When trigonal Al7InAs8 (P-3m1, #164) is calculated with PBEsol, the volume per atom is 18.7 A^3/atom.
When cubic Cu3BiTe4 (P-43m, #215) is calculated with r2SCAN, the volume per atom is 28.7 A^3/atom.
When MnO (R-3m) (-2.4% biaxial strain in the (0001) plane) is calculated with MACE-MPA-0 (machine-learned potential), the highest Gamma-point phonon wavenumber of the calculated cell is 464.0 cm-1.
When Mg2ZrTiIr2Zn2 (P-4m2) is calculated with r2SCAN+SOC, the DOS within ~0.2 eV of E_F is 0.661 states/eV per atom.